DFT results

Te4Ti5(101) [I4/m], 6.9 Å thick layer / HSE06 (remark: doubtful: it includes the strain energy of another functional's geometry) / specific surface energy: 1.12 J m-2
PtSe3TaTe [Cm], atomically thin sheet, 4-layer / MS0 (remark: doubtful) / work function φ: 4.30 eV